DFT results

α-cristobalite SiO₂(101) terminated by 4.9 non-geminal single silanol groups per nm², reaction Fe(CO)5 → Fe(CO)4* + CO (neutral ligand's displacement), surface supercell of 1.63 nm² | transition-state theory on RPBE//r²SCAN+rVV10 (remark: not checked against measurements) | log10 of the rate of crossing the barrier in s⁻¹ (from the gas at 1 Torr, per free site, 100 °C) -24.1 | log10 of the rate of crossing the barrier in s⁻¹ (from the gas at 1 Torr, per free site, 200 °C) -18.6 | log10 of the rate of crossing the barrier in s⁻¹ (from the gas at 1 Torr, per free site, 300 °C) -15.1 | log10 of the rate of crossing the barrier in s⁻¹ (from the gas at 1 Torr, per free site, 400 °C) -12.5
F interstitial in amorphous InGaZnO₄, site where it relaxes to a fluoride ion in charge state -1, d(F–In) = 2.10, 2.32 Å, d(F–Zn) = 2.24 Å, EF = E_CBM, μ_F = ½E(F₂) | hybrid DFT (HSE06) (remark: a learned potential made the glass; not checked against measurements; one site in one model; includes a lasting rearrangement of the glass) | formation energy (charge -1) -3.41 eV
amorphous In-Ga-Zn-O (In:Ga:Zn = 3:2:1), O atom (bonded to 2 In and 1 Ga; 3.88 Å from the defect) at interstitial H (charge -1; as H on metal; nearest metals Ga at 1.7 Å, Zn at 1.7 Å, Ga at 2.4 Å, In at 2.9 Å and In at 2.9 Å) | DFT (r2SCAN) (remark: such values missed their lab check; a learned potential made the glass; usually not the lowest form at this charge; the sign means little, as η is near 1) | quadrupole coupling C_Q of ¹⁷O 3.74 MHz | field-gradient asymmetry η 0.98
TiC (Fm-3m), (210) surface, 15.5 Å slab, with a stepped cut in a cell of 4.33 × 9.68 Å, on one of the slab's two faces, for the Ti atom 1.09 Å below the outermost atom | DFT (r2SCAN) (remark: may depend on the slab's thickness) | Bader charge 1.10 e | shortest Ti-C distance 1.937 Å
Cu(111) (clean surface), Sb atom (bonded to 3 Cu of the surface) of reacted SbI3 (split into Sb (on Cu) and 3 × I (on Cu)), adsorbate coverage of 1.14 per nm² | RPBE ΔSCF on r²SCAN+rVV10 geometries (remark: not checked against measurements; other products may be lower) | core-level Sb 3d5/2 binding-energy shift (relative to Sb bonded to 3 I in gaseous SbI3, after adding the adsorbate-free surface's work function) -4.69 eV
Ni₂Al₃ (P3̄m1, trigonal), Ti substitutional on Ni, element-rich limits at μi = μi(pure element) or where a vacancy formation energy reaches zero, other compounds neglected | RPBE on r²SCAN geometries (remark: not checked against measurements) | solution energy (Ni-rich, Ti from bulk Ti) 2.75 eV | solution energy (Al-rich, Ti from bulk Ti) 1.27 eV
La₂O₃(0001) (hexagonal), starting from the bare surface, with 1.7 O per square nanometre exchanged for 2 Br apiece, reaction O(surface) + 2 HBr(g) → 2 Br(surface) + H2O(g), cell area 1.20 nm² | HSE06//r²SCAN+rVV10 (remark: not checked against measurements) | mean reaction energy (from zero up to this coverage) -2.69 eV | mean reaction energy (from 0.8 per nm² up to this coverage) -2.70 eV
a free-standing (010) film of 6 cation layers cut from polar orthorhombic (Pca21) Hf0.5Zr0.5O2, polar axis c, Hf and Zr in alternate planes, with 2 HF taken up on each face per 27 Å² cell | PBEsol on r²SCAN+rVV10 geometries (remark: not checked against measurements; the bare film is only metastable) | energy change from the bare film (per HF taken up, negative if favorable) -2.208 eV
HfO₂ (polar orthorhombic, No. 29) doped with Sr and Nb on 6.25% and 12.5% of the cation sites respectively, cell and ions relaxed to zero stress, single Hf₂₆Nb₄Sr₂O₆₄ SQS cell, single-domain state, 1 along the long axis, 3 along P measured from the fluorite phase | r²SCAN+rVV10 | clamped-ion piezoelectric constant e33 0.60 C/m² | internal-strain part of the piezoelectric constant e33 -1.80 C/m² | clamped-ion elastic constant C33 446 GPa
isolated Au adatom on Rh(111) under 3% biaxial compressive strain | DFT-PBEsol (remark: not checked against measurements) | hopping diffusion barrier in the easiest direction 0.122 eV
aqueous conversion of [Zr(C4H3O6)(OH)2(H2O)2]⁻ (distorted pentagonal bipyramidal, singlet, ligand bound by 1 alcohol O, 1 alcohol OH and 1 carboxyl O, protonated at coordinated alcohol O) to [Zr(C4H4O6)(OH)3]⁻ (octahedral, singlet, ligand bound by 1 alcohol OH and 2 carboxyl O, protonated at alcohol O and coordinated alcohol O), balanced by liquid water; ligand, in any protonation state: L-tartrate | ωB97M-V/SMD//B3LYP-D4 with no outer waters (remark: not checked against measurements) | standard Gibbs energy change at 25 °C -21.4 kJ/mol
hydroxylated (0001) surface of α-Al₂O₃ at a bridging OH coverage of 15.3 nm⁻², band of the skeletal bend at C bonded to O and Ru (mixed with the skeletal bend at Ru bonded to six C and O; the lower in wavenumber of 2 such; one mode per cell) at the reacting site after the step Ru(chd)(CO)3 → Ru(chd)(CO)2* + CO (chd = 1,3-cyclohexadiene), simulation cell of 1.4 nm² | r²SCAN+rVV10 (remark: not checked against measurements; the product may have lower forms; less sure, as it couples to atoms that were held) | infrared intensity (per cell, field normal to the surface) 0.0 km/mol
Ti₃AlC(001)/m-HfO₂(001)/Ti₃AlC(001) stack, C atom (bonded to 6 Ti at 2.02 to 2.15 Å; 3.0 Å from the defect's centre; 2.1 Å into the electrode from the electrode's other outer plane) at interstitial F (4.1 Å into the electrode from the electrode's outer plane) in a stack | r²SCAN ΔSCF (remark: atoms' shifts narrowly missed their lab check; one small model of the interface; the stack's own moments are left out) | core-level C 1s binding-energy shift (relative to the same atom without the defect) 0.07 eV
GaAlSb2 (P-4m2), Mn on Al's site, an ordered alloy, with the pure elements as reservoirs | r²SCAN+rVV10 with HSE06 band edges (remark: not checked against measurements) | formation energy with Fermi level in mid gap 0.67 eV | most stable charge with Fermi level in mid gap -1 e
Au atom dissolved interstitially in amorphous Ni₅₅W₄₅, largest interstitial voids as initial sites, relaxed, arithmetic mean over sites | PBEsol on r²SCAN geometries (remark: the same calculation in r2SCAN missed its lab check; a learned potential made the glass; other atoms move most in some hops; single hops understate the barrier to diffusion) | barrier of the easiest single hop 2.18 eV
bare Ti(0001), ordered monolayer of the thiol C6H6S (R-SH → RS* + ½ H2, R = phenyl) | BEEF-vdW on rev-vdW-DF2 geometries (remark: not checked against measurements; r2SCAN+rVV10's magnetism here may be an artefact; a small difference, which magnifies errors; at one density or more, a ring has leant over, and binds through its carbons; at one density or more, without spin, though the layer may be magnetic; at one density or more, a packing with broken molecules is lower, so the layer may not last) | reaction energy per added molecule (on going from 3.85 to 4.49 per nm², negative if favourable) -0.1 eV